Simulation summary

hybrid DFT (HSE06) predicts that Hf on Al's site next to Si on Al's site in wurtzite AlN (P63mc) (charge +1, spin 1/2, about C1 symmetry) (remark: sensitive to the k-mesh) has a total spin population on the Al atoms of 0.22 electrons, a total spin population on the Hf atoms of 0.49 electrons, a total spin population on the N atoms of 0.27 electrons and a total spin population on the Si atoms of 0.02 electrons.

DFT (r2SCAN) predicts that a Zn atom (bonded to 4 O; to 3 O without the defect; 3.83 Å from the defect) at interstitial H (charge +1; as a hydroxyl; nearest metals Ga at 2.3 Å, Ga at 2.4 Å, Ga at 2.6 Å, Zn at 2.6 Å and Zn at 3.0 Å) in amorphous Ga-Zn oxide (Ga:Zn = 2:1) (remark: not checked against measurements; a learned potential made the glass; without the cell's charged background, about 0.2 eV higher per unit of positive charge; with the core hole its sign may differ) has a ΔEB(Zn 1s, initial state) with respect to the pristine-film Zn average of 0.21 eV and an initial-state ΔBE(Zn 1s) vs. the same atom without the defect of -0.37 eV.

DD-r2SCAN gives the complex formed by O-site S and an O vacancy (S_O–V_O) in wurtzite OZn (P6_3mc) (M_tot = 1 μ_B at q = +1, M_tot = 0 μ_B at q = 0) (remark: one charge is never the lowest (negative U); such values missed their lab check) a vertical optical emission energy, conduction band to defect, charge +1 before capture of 0.29 eV, a vertical absorption energy for exciting an electron from the defect at charge 0 to the conduction band of 2.50 eV, an Eem for hole capture at q = 0 (vertical, if radiative) of 0.85 eV and a vertical absorption energy for exciting a valence band electron to the defect at charge +1 of 3.06 eV.

r2SCAN+rVV10 gives the reaction N-H* + Co(iPr-amd)2 → N-Co(iPr-amd)* + HiPr-amd (first ligand exchange; iPr-amd = N,N'-diisopropylacetamidinato) on β-phase Si3N4(0001) with surface group densities of 6.0 nm⁻² (NH2) and 6.0 nm⁻² (NH) (1.50 nm² supercell) (remark: this method missed its lab check on barriers; a higher saddle may lie on the way; a structure isn't fully relaxed) an energy of the transition state above the separated reactants of -0.45 eV.

r2SCAN+rVV10 gives the band of the bend of SiH bonded to three Si (8 modes per cell) beside the reacting site before the step GaCl3(g) → GaCl2* + Cl* (at two bonded surface atoms (bare Si and bare Si)) on otherwise H-passivated (110) surface of Si (1.3 nm² surface cell) a position of the band's lowest-lying mode in the harmonic approximation of 605 cm-1 and a harmonic wavenumber of the highest mode in the band of 643 cm-1.

r2SCAN+rVV10//rev-vdW-DF2 gives SiI3CH3* dissociation to SiI2CH3* and I* on Mo/Si-terminated t-MoSi2(110) (remark: the same calculation in rev-vdW-DF2 missed its lab check; the saddle has no imaginary mode on a rigid slab; the barrier may be too low, as DFT didn't follow the whole path; an earlier saddle may be higher) an ETS − EIS, with the adsorbed reactant as initial state of 0.30 eV and an apparent activation energy relative to the gas-phase reactant of -2.51 eV.

HSE06-D3(BJ)//r2SCAN+rVV10 predicts that the etch reaction FeF3(s) + 2 CH4(g) → FeF(CH3)2(g) + 2 HF(g) of bulk FeF3 (R-3c) (remark: only r2SCAN+rVV10 has a lab check's verdict) has an overall ΔE per removed atom of 5.07 eV.

r2SCAN ΔSCF gives an O atom (neighbours Ga at 1.94 Å (which has 4 O), Zn at 1.96 Å (4 O), Zn at 1.97 Å (4 O), Zn at 2.01 Å (3 O); 2.57 Å from the defect) at an O vacancy (charge +2; the missing O was bonded to 4 Zn; nearest metals Zn at 2.4 Å, Zn at 2.8 Å, Zn at 3.0 Å, Zn at 3.1 Å and Ga at 3.6 Å) in amorphous mixed oxide of indium, gallium and zinc in the atomic proportions 1:3:6 (remark: not checked against measurements; a learned potential made the glass; includes a lasting rearrangement of the glass; without the cell's charged background, about 0.2 eV higher per unit of positive charge) an O 1s core-level binding energy shift relative to the O average in the defect-free film of 0.80 eV.

rev-vdW-DF2 predicts that N2H4 adsorbed on PF3-precovered Mo(110) with 3.6 PF3 per nm² (supercell area of 1.12 nm²) has a q_Bader(ads) of 0.19 e, a work function shift upon adsorption of -0.47 eV and a highest unscaled harmonic adsorbate frequency ω_max of 3373 cm-1.

r2SCAN+rVV10 gives N-covered Rh(111) at a coverage of 5.4 N atoms/nm², starting from the clean surface (0.75 nm² supercell) (remark: from a provisional projection; r2SCAN+rVV10's magnetism here may be an artefact) a mean N-Rh ICOHP (added N bonded to 3 Rh, in an hcp hollow) of -5.02 eV and a mean N-Rh bond order ICOBI (added N bonded to 3 Rh, in an hcp hollow) of 0.77.

DFT (r2SCAN) gives vacancy-mediated migration of Ga in Al3Nb (I4/mmm) (substitutional on the Al site, paired with V_Al) (remark: not checked against measurements) an Eb(solute–vacancy), with Eb > 0 for attraction of 0.01 eV.

DD-r2SCAN gives Re on Ti's site in rutile TiO2 (P42/mnm) (net spin 0 μB at charge +3 and 1 μB at charge +2) (remark: depends on the cell's size; the host also self-traps holes; such values missed their lab check) an Eem for hole capture at q = +2 (vertical, if radiative) of 0.90 eV and a vertical absorption energy for exciting a valence band electron to the defect at charge +3 of 2.85 eV.